At the LAK level, In2Pd8Se in No. 123 shows a density of states within about 0.4 eV of the Fermi level of 0.302 states/eV per atom.
At the DFT (LDA) level, MoW3GeSi7 in No. 25 shows a density of states within about 0.4 eV of the Fermi level of 0.144 states/eV per atom.
At the DFT (r2SCAN) level, MoTi5N6 in No. 12 (uniaxial strain ε = -1.2% along [001]) shows a density of states within about 0.4 eV of the Fermi level of 0.427 states/eV per atom, an energy relative to the unstrained cell of 1.965 meV/atom and a uniaxial stress, positive in tension of -5.122 GPa.
According to rev-vdW-DF2, In3B3N5P in No. 187 has a density of states within about 0.4 eV of the Fermi level of 0.260 states/eV per atom.
According to DFT (LDA), NiCo4Si10 in No. 12 has a density of states within about 0.4 eV of the Fermi level of 0.290 states/eV per atom.
According to DFT (PBEsol), Mo3TaAs4 in No. 42 has a density of states within about 0.4 eV of the Fermi level of 0.516 states/eV per atom.
At the DFT (PBEsol) level, Ag3InO2 in No. 67 (under 6 GPa pressure) shows a density of states within about 0.4 eV of the Fermi level of 0.204 states/eV per atom.
At the DFT (PBEsol) level, WTa in No. 166 shows a density of states within about 0.4 eV of the Fermi level of 0.727 states/eV per atom.
At the DFT (PBE) level, AuLaBaSi3 in No. 38 shows a density of states within about 0.4 eV of the Fermi level of 0.488 states/eV per atom.
According to WC, Ni2Co2Ti3Si5 in No. 25 (+1% (001) biaxial strain) has a density of states within about 0.4 eV of the Fermi level of 0.417 states/eV per atom.
According to DFT (PBE), Pd4GeSi in P-6 (-2.25% biaxial strain in the (0001) plane) has a density of states within about 0.4 eV of the Fermi level of 0.233 states/eV per atom, an energy relative to the unstrained cell of 7.204 meV/atom and a mean in-plane stress, positive in tension of -3.478 GPa.
According to DFT (r2SCAN), MoW2NbO8 in No. 65 has a density of states within about 0.4 eV of the Fermi level of 0.389 states/eV per atom.
At the DFT (r2SCAN) level, Sn8Pd3Au5 in No. 164 (-1.5% (0001) biaxial strain) shows a density of states within about 0.4 eV of the Fermi level of 0.338 states/eV per atom, an energy relative to the unstrained cell of 4.105 meV/atom and a mean in-plane stress, positive in tension of -2.118 GPa.
According to DFT (PBE), Cu6SeO5 in No. 156 (under 1.5 GPa pressure) has a density of states within about 0.4 eV of the Fermi level of 0.686 states/eV per atom.
At the DFT (LDA) level, AlGaBAs3 in No. 8 shows a density of states within about 0.4 eV of the Fermi level of 0.035 states/eV per atom.
At the AM05 level, Nb3Si in I-4 (-2.25% biaxial strain in the (001) plane, other dimensions held) shows a density of states within about 0.4 eV of the Fermi level of 0.708 states/eV per atom.
At the SCAN level, TaNb5As2P4 in Imm2 (-1% uniaxial strain along [001]) shows a density of states within about 0.4 eV of the Fermi level of 0.225 states/eV per atom.
At the r2SCAN+D3(BJ)-ATM level, K3Ta2NbS9 in P4/mmm shows a density of states within about 0.4 eV of the Fermi level of 0.276 states/eV per atom.
At the DFT (PBEsol) level, ReMo2NbS8 in No. 187 shows a density of states within about 0.4 eV of the Fermi level of 0.403 states/eV per atom and a largest spin moment on one atom of 0.000 μB.
According to DFT (PBEsol), Mo5Ge3 in No. 140 (+1.6% (001) biaxial strain) has a density of states within about 0.4 eV of the Fermi level of 0.678 states/eV per atom.
At the DFT (PBEsol) level, SnMg14Li in No. 38 shows a density of states within about 0.4 eV of the Fermi level of 0.395 states/eV per atom.
According to DFT (PBEsol), CuInO in No. 67 (remark: doubtful: the average over energy may be far from the value at the Fermi level itself, and can even change the other way) has a density of states within about 0.4 eV of the Fermi level of 0.204 states/eV per atom.
At the DFT (LDA) level, klockmannite copper(II) selenide in No. 194 (-1.2% (0001) biaxial strain) shows a density of states within about 0.4 eV of the Fermi level of 0.290 states/eV per atom, an energy relative to the unstrained cell of 4.159 meV/atom and a mean in-plane stress, positive in tension of -2.959 GPa.
At the DFT (LDA) level, W3TaS8 in No. 25 (-1% (010) biaxial strain) shows a density of states within about 0.4 eV of the Fermi level of 0.220 states/eV per atom.